First-principles data

crystal  space group  measured  functional  E$_f$ [eV atom⁻¹]
Ge$_2$Te$_3$Br$_4$  P$\bar{3}$m1  -  r2SCAN+D4  -0.32
MoSeBr  F$\bar{4}$3m  -  optB86b-vdW  -0.64
thorium(III) chloride  P6$_3$/m  -  r2SCAN+rVV10  -2.37
Mg$_2$Ir$_3$Ge  P6$_3$/mmc  -  PBEsol  -0.35
I  Cmcm  -  r2SCAN+rVV10  -0.02
NaScS$_2$  Fd$\bar{3}$m  -  r2SCAN  -2.00
La$_3$ZrBi$_2$Sb$_3$  P6$_3$/mcm  -  r2SCAN+rVV10  -1.18
PtP3  Im-3  -  r2SCAN  -0.44
In$_3$I$_2$Cl  Cmcm  -  r2SCAN+rVV10  -0.67
Pr$_4$O$_5$Se  Cm  -  r2SCAN  -3.30
K4CdSb2  R-3m  -  r2SCAN+rVV10  -0.53
Li19Nb3Rh2Te5  P4mm  -  r2SCAN  -0.67
Cs$_2$PdTe$_2$  Immm  -  PBEsol  -0.82
CsNa$_2$  Imma  -  r2SCAN  0.02
LiSbTeO6  R3  -  r2SCAN  -1.43
WFeP  Pnma  -  PBE  -0.46
W$_4$Ir  I4/m  -  r2SCAN  0.13
Sr$_2$HgWO$_6$  Fm$\bar{3}$m  -  HSE06  -2.09
CaGaCl$_3$  R$\bar{3}$  -  vdW-DF3-opt2  -1.91
W(PO$_4$)N  Cmc2$_1$  -  r2SCAN  -1.94
WO$_2$I$_2$·H$_2$O  Pmn2$_1$  -  r2SCAN+rVV10  -1.21
Bi2Ti2Po2S3  P-6m2  -  LDA  -0.79
ordered GeTe$_{0.5}$Se$_{0.5}$  P2$_1$/c  -  r2SCAN+rVV10  -0.15
La$_2$Pd$_2$GeAs  P$\bar{6}$m2  -  r2SCAN  -1.20
BiAuTe$_3$  R3m  -  optB86b-vdW  -0.07
Sm$_2$CF$_2$  P$\bar{3}$m1  -  r2SCAN  -2.62
BaSb$_2$Se$_4$  P2$_1$/c  -  r2SCAN+rVV10  -0.94
NiAs-type aluminum monophosphide  -  AlP (F-43m): formation enthalpy -166.5 kJ/mol (single crystal, 298 K)  r2SCAN  -0.44
BaMgNi4P4  P4/mmm  -  r2SCAN  -0.73
K$_2$LiGaF$_6$  P4/mmm  -  r2SCAN  -3.07
KUO$_3$F  I4mm  -  r2SCAN+rVV10  -3.09
PdIn$_3$  P4/mmm  -  r2SCAN  -0.25